First-principles data

compound & symmetry & theory & result \\
\hline
Ba2YbAmO6 & C2/m & r²SCAN & formation energy from the elements -3.10 eV atom⁻¹ \\
Sr2MgAu3Al4 & P-4m2 & r²SCAN & unscreened plasma frequency 4.92 eV; √⟨v_F²⟩ 6.62 ×10⁵ m/s; resistivity–mean free path product (ρλ) 13.7 ×10⁻¹⁶ Ω m²; lowest plasma frequency ωp 3.56 eV; Drude plasma energy (maximum over directions) 5.48 eV; resistivity × MFP along the best axis 11.0 ×10⁻¹⁶ Ω m² \\
La4N3 & R-3m & r2SCAN+rVV10 & partial DOS of La 5d states at EF per eV and La atom 0.47; partial DOS of La 4f states at EF per eV and La atom 0.056; partial DOS of N 2p states at EF per eV and N atom 0.051 \\
orthorhombic Sr2Pt2Ag intermetallic & Immm, orthorhombic & r²SCAN & partial DOS of Sr 4d states at EF per eV and Sr atom 0.25; partial DOS of Pt 5d states at EF per eV and Pt atom 0.20; partial DOS of Ag 4d states at EF per eV and Ag atom 0.053 \\